Simulation summary

compound  system  functional  remark  FK-model line energy of a shear stacking boundary [eV/nm]  tensile domain-wall energy per unit length in the FK model [eV/nm]  tensile DW width (FK model) [nm]
sliding vdW homobilayer of InSe (0° twist, initial stacking AbbA BccB, final stacking AbbA CaaC)  out-of-plane pressure of 4 GPa, stacking labeled bottom to top, anions in uppercase  DFT-LDA  not checked against measurements  1.202  2.013  3.01
2L-PtSe$_2$ (antiparallel, AbC AcB → AbC BaC sliding)  biaxial strain ε = +4%, site order: bottom to top, uppercase = anion  DFT-LDA  not checked against measurements  1.084  1.673  4.07
an antiparallel bilayer of HfSe2 sliding from AbC AcB to AbC BaC stacking  under a vertical pressure of 1 GPa, sites lettered from the bottom, anions in capitals  optB86b-vdW  not checked against measurements; sensitive to the choice of valence shells  0.778  1.219  5.77
AcBbA BcCaB → AcBbA CaAbC sliding pathway of bilayer α-In$_2$Se$_3$ with its four-coordinate sides face to face  biaxial strain ε = -1%, site order: bottom to top, uppercase = anion  DFT-LDA  not checked against measurements; a layer's own planes slip at some shifts, so it may keep its form only by symmetry  0.664  1.239  6.46
a parallel bilayer of BN sliding from Ab Bc to Ab Ca stacking  under a vertical pressure of 2 GPa, sites lettered from the bottom, anions in capitals  DFT-LDA  not checked against measurements  0.951  1.539  8.26
2L-HfS$_2$ (antiparallel, AbC AcB → AbC BaC sliding)  out-of-plane pressure of 8 GPa, stacking labeled bottom to top, anions in uppercase  rev-vdW-DF2  not checked against measurements; sensitive to the choice of valence shells  1.408  2.188  3.45
an antiparallel bilayer of PtS2 sliding from AbC AcB to AbC BaC stacking  under a vertical pressure of 4 GPa, sites lettered from the bottom, anions in capitals  DFT-LDA  not checked against measurements  1.444  2.401  3.18
a parallel bilayer of MoSe2 sliding from AbA BcB to AbA CaC stacking  under a vertical pressure of 1 GPa, sites lettered from the bottom, anions in capitals  rev-vdW-DF2  not checked against measurements; sensitive to the choice of valence shells  1.086  1.735  5.02